BaCaCdSe<sub>3</sub> [Cmcm] by r²SCAN -> calculated energy band gap 2.34 eV
InCuHgSiS<sub>4</sub> [I-4] by GGA-PBEsol -> calculated energy band gap 0.00 eV
BiSbSe2Te [P21/m], at 3 GPa by r2SCAN+rVV10 -> calculated energy band gap 0.47 eV; vs experiment: BiSbSe2Te (phase not stated) at ambient pressure: band gap 0.3 eV (single crystal, approximate, bulk gap of topological insulator)
SrPdRhGe<sub>2</sub> [I-4m2], with the lattice vectors of CaPdRhGe<sub>2</sub> by HSE -> calculated energy band gap 0.00 eV
Ta<sub>6</sub>O [C2/m], biaxial ε<sub>∥</sub> = -2.4%, (001) plane by HSE -> calculated energy band gap 0.00 eV
LiSr<sub>2</sub>AgO<sub>4</sub> [P4/mmm], uniaxial strain ε = +3% along [001] by HSEsol -> calculated energy band gap 2.42 eV
CaGeSe2 [R-3m] by DD-r2SCANH -> calculated energy band gap 2.13 eV
Ag2GeS2Se [Cmc21] by HSE -> calculated energy band gap 1.51 eV